Calculated properties

Calculations on Sn3ZnO4 in #99 (at 2 gigapascals) with rev-vdW-DF2 (remark: doubtful) yield a CBM effective mass of 0.49 m_0.
With PBE, we obtain for NbTaAg2O6 in #146 (+3% (0001) biaxial strain) a CBM effective mass of 0.73 m_0.
Calculations on Hf2PbCaO6 in #123 with PBE (remark: doubtful) yield a CBM effective mass of 0.67 m_0.
With mBJ, we obtain for NbBiSr2O6 in #87 (at 7.5 gigapascals) a CBM effective mass of 0.67 m_0.
Calculations on YSc2In2N5 in R-3m (+1.6% biaxial strain in the (0001) plane, other dimensions held) with PBE yield a CBM effective mass of 0.36 m_0.
Calculations on Ga5P4As in R3m (+1.6% uniaxial strain along [1-100]) with PBEsol yield a CBM effective mass of 0.19 m_0.
With PBE, we obtain for La2KRbS4 in #12 (remark: doubtful) a CBM effective mass of 0.74 m_0.
Calculations on AlIn3P3As in #39 (+0.5% axial strain in the [010] direction) with PBEsol yield a CBM effective mass of 0.07 m_0.
With RPBE, we obtain for 2H delafossite GaCuO2 (+3% biaxial strain parallel to (0001), zero out-of-plane strain) a CBM effective mass of 0.45 m_0.
Calculations on thortveitite-type Mg2As2O7 in C2/m with PBEsol yield a CBM effective mass of 0.40 m_0.
Calculations on ZrWO5 in I4mm (at 7.5 GPa) with LDA yield a CBM effective mass of 0.41 m_0.
With LDA, we obtain for Ge4SSe2Te in #6 (+1% (001) biaxial strain) a CBM effective mass of 0.22 m_0.
Calculations on KCsClI in #160 with PBE yield a CBM effective mass of 0.39 m_0.
With PBEsol, we obtain for SiGe5N8 in Pm (+0.75% uniaxial strain along [001]) a CBM effective mass of 0.29 m_0.
With PBE+D3(BJ), we obtain for ordered Mo0.5W0.5S2 in #12 (-0.5% (100) biaxial strain) (remark: doubtful) a CBM effective mass of 0.55 m_0.
With PBE+D3(BJ), we obtain for ordered Sb2Se1.5Te1.5 in #31 (remark: doubtful: the k-points may have missed a band edge, or a crossing of bands) a CBM effective mass of 0.17 m_0.
Calculations on Cd3Mg2SeTe4 in #8 (+1.5% axial strain in the [010] direction) with PBE yield a CBM effective mass of 0.11 m_0.
Calculations on GeSiO4 in Pmma with PBE yield a CBM effective mass of 0.51 m_0.
With PBE+D4, we obtain for ordered Li0.8Na0.2F in #139 (sheared by +1.12% between the [001] and [100] axes) a CBM effective mass of 0.85 m_0.
With LAK, we obtain for ordered Cd0.25Zn0.75O in #8 a CBM effective mass of 0.17 m_0.
With rev-vdW-DF2, we obtain for SnGe3SSe3 in #6 ([001] axis strained by +3%, remaining dimensions unchanged) a CBM effective mass of 0.26 m_0.
With WC, we obtain for CdZn2S2Se in P3m1 a CBM effective mass of 0.11 m_0.
With LAK, we obtain for anti-Ruddlesden-Popper Sr4Sb2O in #139 a CBM effective mass of 0.26 m_0.
Calculations on Cs2SiCl2F4 in #139 (+1% (110) biaxial strain) with r²SCAN yield a CBM effective mass of 0.51 m_0.
In the lab, unstrained ZnS (phase not stated) shows an electron mass of 0.28 m_e (300 K). Calculations on ZnS in P3m1 (-3% biaxial strain in the (0001) plane) with PBE yield a CBM effective mass of 0.19 m_0.
With r²SCAN, we obtain for Al2Zn3S6 in #146 a CBM effective mass of 0.25 m_0.
With rVV10, we obtain for ordered MoS0.5Se1.5 in #164 (+1.5% (0001) biaxial strain) (remark: doubtful) a CBM effective mass of 0.73 m_0.
Calculations on AlInGaScO6 in #8 (+0.8% axial strain in the [010] direction) with PBEsol yield a CBM effective mass of 0.33 m_0.
Calculations on MgKSb in #129 (-3% (001) biaxial strain) with LDA yield a CBM effective mass of 0.14 m_0.
With PBE, we obtain for TaLi2OF5 in #144 (remark: doubtful) a CBM effective mass of 7.75 m_0.
With WC, we obtain for TiHfSr2O6 in #38 (sheared by +4.5% between the [001] and [100] axes) a CBM effective mass of 1.72 m_0.
With PBEsol, we obtain for ordered Sn1.5Ge1.5N4 in #166 (+0.75% (0001) biaxial strain) a CBM effective mass of 0.12 m_0.